DFT results

ωB97M-V//ωB97X-D3(BJ) gives gaseous AlH(OMe)⁻ (anion of: hydrido(methoxo)aluminium) a ground-state spin multiplicity (2S + 1) of 1.
ωB97M-V//ωB97X-D3(BJ) predicts that gaseous CoH2F⁺ (rearranged, cation of: fluorodihydridocobalt) has a ground-state spin multiplicity (2S + 1) of 4.
ωB97M-V//ωB97X-D3(BJ) predicts that gaseous MoMe(CO)3⁻ (anion of: tricarbonyl(methyl)molybdenum) has a ground-state spin multiplicity (2S + 1) of 1.
ωB97M-V//ωB97X-D3(BJ) predicts that gaseous Fe(CO)3⁻ (anion of: tricarbonyliron) (remark: a ground state's spin is unsure) has a ground-state spin multiplicity (2S + 1) of 2.
ωB97M-V//ωB97X-D3(BJ) gives gaseous W(OSiH2OSiH2Cl)Cl4 a spin multiplicity of the ground state of 2.
ωB97M-V//ωB97X-D3(BJ) predicts that gaseous Ru(acac)(CO)2⁺ (cation of: (acetylacetonato)dicarbonylruthenium) has a ground-state spin multiplicity (2S + 1) of 1.
ωB97M-V//PBE0-D3(BJ) gives gaseous SF a ground-state multiplicity of 2.
ωB97M-V//ωB97X-D3(BJ) gives gaseous WBr2⁺ (cation of: tungsten dibromide) a ground-state spin multiplicity (2S + 1) of 4.
ωB97M-V//PBE0-D3(BJ) gives gaseous P(OH) a ground-state multiplicity of 3.
ωB97M-V//ωB97X-D3(BJ) gives gaseous Mn(allyl) (name: (allyl)manganese) a ground-state spin multiplicity (2S + 1) of 7.
ωB97M-V//PBE0-D3(BJ) predicts that gaseous Ru(CH2CHCH2)2(cod) (cod: 1,5-cyclooctadiene) has a ground-state multiplicity of 1.
ωB97M-V//ωB97X-D3(BJ) gives gaseous WF2Cl⁺ (cation of: chlorodifluorotungsten) (remark: a ground state's spin is unsure) a ground-state spin multiplicity (2S + 1) of 3.
ωB97M-V//ωB97X-D3(BJ) predicts that gaseous In(allyl)2⁺ (cation of: bis(allyl)indium) has a ground-state spin multiplicity (2S + 1) of 1.
ωB97M-V//ωB97X-D3(BJ) gives gaseous GaMeCl⁻ (anion of: chloro(methyl)gallium) a ground-state spin multiplicity (2S + 1) of 1.
ωB97M-V//PBE0-D3(BJ) predicts that gaseous Mo(PF3)6 has a ground-state multiplicity of 1.
ωB97M-V//ωB97X-D3(BJ) predicts that gaseous Nb(NtBu)H (name: (tert-butylimido)hydridoniobium) has a ground-state spin multiplicity (2S + 1) of 3.
ωB97M-V//ωB97X-D3(BJ) predicts that gaseous RhCl4 (name: rhodium tetrachloride) has a ground-state spin multiplicity (2S + 1) of 2.
ωB97M-V//ωB97X-D3(BJ) gives gaseous WCl2Br3⁻ (anion of: tribromodichlorotungsten) a ground-state spin multiplicity (2S + 1) of 3.
ωB97M-V//PBE0-D3(BJ) gives gaseous [Cu(NMe2)]2 a ground-state multiplicity of 1.
ωB97M-V//ωB97X-D3(BJ) predicts that gaseous W(NtBu)(NMe2) (name: (tert-butylimido)(dimethylamido)tungsten) (remark: a ground state's spin is unsure) has a ground-state spin multiplicity (2S + 1) of 4.
ωB97M-V//ωB97X-D3(BJ) predicts that gaseous Rh(NH2)3⁻ (anion of: triamidorhodium) has a ground-state spin multiplicity (2S + 1) of 2.
ωB97M-V//ωB97X-D3(BJ) predicts that gaseous Cu(nacnac)(NH3)⁺ (cation of: ammine(N,N'-dimethyl-2,4-pentanediiminato)copper) has a ground-state spin multiplicity (2S + 1) of 2.
ωB97M-V//PBE0-D3(BJ) predicts that gaseous Cu(allyl)2 has a ground-state multiplicity of 2.
ωB97M-V//ωB97X-D3(BJ) gives gaseous InMe(NEt2)⁻ (anion of: (diethylamido)(methyl)indium) a ground-state spin multiplicity (2S + 1) of 1.
ωB97M-V//ωB97X-D3(BJ) gives gaseous RuFCl2⁺ (cation of: dichlorofluororuthenium) (remark: a ground state's spin is unsure) a ground-state spin multiplicity (2S + 1) of 3.
ωB97M-V//ωB97X-D3(BJ) predicts that gaseous RuCl2Br2⁺ (cation of: dibromodichlororuthenium) has a ground-state spin multiplicity (2S + 1) of 2.
ωB97M-V//ωB97X-D3(BJ) predicts that gaseous NiH(tmeda)Cl (tmeda: tetramethylethylenediamine) (remark: a ground state's spin is unsure) has a spin multiplicity of the ground state of 3.
ωB97M-V//ωB97X-D3(BJ) predicts that gaseous Ni(acac)2 (name: bis(acetylacetonato)nickel) (remark: a ground state's spin is unsure; spin-contaminated) has a ground-state spin multiplicity (2S + 1) of 1.
ωB97M-V//ωB97X-D3(BJ) predicts that gaseous Nb(O)Me2⁺ (cation of: dimethyloxoniobium) has a ground-state spin multiplicity (2S + 1) of 1.
ωB97M-V//ωB97X-D3(BJ) predicts that gaseous SiEtF (name: ethylfluorosilicon) has a ground-state spin multiplicity (2S + 1) of 1.
ωB97M-V//ωB97X-D3(BJ) gives gaseous IrCp(NCMe) (name: (acetonitrile)(cyclopentadienyl)iridium) a ground-state spin multiplicity (2S + 1) of 3.
ωB97M-V//PBE0-D3(BJ) predicts that gaseous PtCl2 (remark: spin-orbit coupling is treated only roughly) has a ground-state multiplicity of 3.